melt-quenched amorphous InGaZnO4 (quench rate 270 K/ps), Ga atom (bonded to 4 O; 3.01 Å from the defect) at an O vacancy (charge 0; the missing O was bonded to 1 In and 2 Ga; nearest metals Ga at 1.7 Å, In at 2.0 Å, Ga at 2.1 Å, Ga at 3.0 Å and Zn at 3.3 Å) by HSE06 on r²SCAN geometries (remark: such values missed their lab check; a learned potential made the glass; the sign means little, as η is near 1) → C_Q (e²qQ/h) of ⁷¹Ga 21.0 MHz